Calculated properties

With LAK, we obtain for tetragonal Ca1 Mo2 O4 (space group I4_1/amd) (+2.4% uniaxial strain along [100]) a computed minimum direct band gap of 1.296 eV.

With r2SCAN+SOC, we obtain for Sb2Ga2PAs3 (space group Pmm2) an atomic volume of 27.0 Å3/atom.

Calculations on Zr2TiCu (space group P4/mmm) with PET-OMat-S (machine-learned potential) (remark: without LO-TO splitting) yield a maximum zone-center phonon frequency (no LO-TO splitting) of 240 cm⁻¹.

With optB86b-vdW, we obtain for rhombohedral vanadium(IV) sulfide (space group R-3m) (on the lattice of NbS2) a total magnetic moment per atom of 0.29 μB per atom.

With TASK, we obtain for monoclinic Cs2 Pb1 S4 Zn2 (space group C2/m) an average electron effective mass of 0.47 m_e.

With DFT (PBEsol), we obtain for monoclinic Pb1 Se1 Sn1 Te1 (space group P2_1/m) (+2.4% shear strain between [100] and [010]) an E(ε) − E(0) of 1.590 meV per atom and a τ_shear of 0.721 GPa.

Calculations on AgBS2 (space group I-42d) (-1% biaxial strain in the (001) plane) with r2SCAN meta-GGA yield a computed E_gap of 2.32 eV.

Calculations on orthorhombic Ag1 Cu1 Fr2 Se4 Ti1 (space group C222) with HISS+SOC yield a B0 of 24 GPa.

With PET-OMAD-S (machine-learned potential), we obtain for monoclinic N1 O1 V1 (space group P2_1/c) an atomic volume of 8.8 Å3/atom.

With r2SCAN meta-GGA, we obtain for pyrite-type zinc dioxide a unit cell dimension a of 4.882 Å, a D_calc of 5.558 g/cm³ and an average nearest-neighbor distance ⟨dNN⟩ of 1.695 Å. As measured, it has a = 4.871 Å (cubic, X-ray diffraction) and a density of 5.5 g/cm³ (298 K).

With HSE06 hybrid DFT, we obtain for monoclinic calcium aluminum silicon nitride (space group P2_1) an atomic volume of 11.7 Å3/atom.

With MACE-MPA-0 (machine-learned potential), we obtain for Ge4SnC3 (space group P3m1) a ΔHf of 0.63 eV/atom.